## SnGe4Si in Pm, No. 6, substitutional In impurity at the Sn site (InSn) (next to 3 Ge and 1 Si), substituted fraction x = 1/4
DFT (r2SCAN) results
electronic density of states near the Fermi level (within about 0.4 eV): 0.115 states/eV per atom

## Mg2Pd3Zn4 in C2/m, No. 12, (010) surface, d_slab = 5.9 Å
DFT-PBEsol results
vacuum work function: 4.27 eV

## Zr3PdZn2 in P4/mmm, No. 123, neutral antisite Zr on the Zn sublattice (ZrZn), 24-atom simulation cell, with respect to the elemental phases
MACE-MPA-0 (machine-learned potential) results
formation enthalpy: 1.03 eV

## WMoSSe3 in P2_1/m, No. 11, neutral antisite S on the W sublattice (SW), 24-atom simulation cell, with respect to the elemental phases
r2SCAN+D3(BJ) results
formation enthalpy: 5.36 eV

## TiPd2 in I4/mmm, No. 139, substitutional Ir impurity at the Pd site (IrPd), substituted fraction x = 1/18
hybrid DFT (HSE06) results
electronic density of states near the Fermi level (within about 0.4 eV): 0.462 states/eV per atom

## Ca3Zn5Ru2O12 in R32
DFT (r2SCAN) results
ΔHf: -1.79 eV atom⁻¹

## U2Ir2In in P4/mbm, No. 127
DFT (r2SCAN) results
electronic density of states near the Fermi level (within about 0.2 eV): 1.163 states/eV per atom
spin polarisation near the Fermi level: 42.30 %
maximum site-projected spin moment: 1.805 Bohr magnetons

## α-SnO, ultrathin sheet, 1L nanosheet
rev-vdW-DF2 results
ΔHf: -1.36 eV atom⁻¹

## MgHf4In5 in P4/mmm, No. 123, (101) surface, d_slab = 6.1 Å
hybrid DFT (HSE06) results
electronic density of states near the Fermi level (within about 0.2 eV): 0.749 states/eV per atom

## Sr2FeNbO6 in P21/c, (010) surface, 5.6 Å film
hybrid DFT (HSE06) results
remark: not the ground state
average distance from each atom to its closest neighbor: 1.978 angstrom
distance between the top and bottom atomic planes of the slab: 4.738 angstrom
minimum distance between any two atoms: 1.800 angstrom

## Zr2CoNiBi2 in P-4m2, No. 115
DFT-PBEsol results
atomic volume: 19.5 A^3/atom

## InSiTe3 in P-31m, No. 162, substitutional Mo impurity at the Te site (MoTe), substituted fraction x = 1/18
PBEsol+SOC results
remark: doubtful: the moment doesn't fit the electron count, so bands are partly filled on this k-mesh
net spin magnetization integrated over the cell: 2.2 Bohr magnetons
maximum site-projected spin moment: 1.550 Bohr magnetons
maximum absolute site-resolved orbital moment m_orb: 0.016 Bohr magnetons